{"formula": "reaction Al(acac)(CH3)* → Al(acac)* + CH3* on Co(0001)", "case": "acac: acetylacetonate", "xc": "RPBE//rev-vdW-DF2", "energy barrier for the surface reaction from the adsorbed initial state [eV]": 1.02}
{"formula": "single Ru impurity in carbon-doped silicon oxide (SiCOH) with 25% CH2 bridging", "case": "charge state q = -1, electron chemical potential at midgap, average over the cells' most stable sites", "xc": "r2SCAN", "remark": "not checked against measurements; the glass is a bond-switching model", "solution energy referenced to bulk Ru [eV]": 5.42, "solution energy (atomic Ru reference) [eV]": -0.85}
{"formula": "wurtzite-structure AlN with 8.33% of its cation sites occupied by Sb", "case": "zero external stress, random alloy modelled by one Al44Sb4N48 SQS, no domain walls", "xc": "PBEsol", "remark": "not checked against measurements", "piezoelectric stress coefficient e33 [C m⁻²]": 0.90, "piezoelectric stress coefficient e31 [C m⁻²]": -0.49, "piezoelectric stress coefficient e15 [C m⁻²]": -0.12, "e31,f [C m⁻²]": -0.77}
{"formula": "hydroxylated α-cristobalite SiO2(101) (4.9 OH/nm², single silanols)", "case": "etch step (*NH)(*O)2SiF + H2O(g) → (*NH)(*O)SiF(OH) + *OH (H2O breaking the Si-O back bond; NH in place of one of the site's O neighbours), periodic slab with a lateral area of 1.63 nm²", "xc": "transition-state theory on rev-vdW-DF2//r2SCAN+rVV10", "remark": "r2SCAN+rVV10 missed its lab check on barriers; a higher saddle may lie on the way", "log₁₀ of the barrier-crossing rate (s⁻¹ per free site) from the gas phase at 25 °C and 1 Torr": -15.6, "log₁₀ of the barrier-crossing rate (s⁻¹ per free site) from the gas phase at 250 °C and 1 Torr": -8.2, "log₁₀ of the barrier-crossing rate (s⁻¹ per free site) from the gas phase at 600 °C and 1 Torr": -4.2, "log base 10 of the per-second reaction rate constant of the adsorbed species at 25 °C": -15.0, "log base 10 of the per-second reaction rate constant of the adsorbed species at 250 °C": -3.6, "log base 10 of the per-second reaction rate constant of the adsorbed species at 600 °C": 2.5}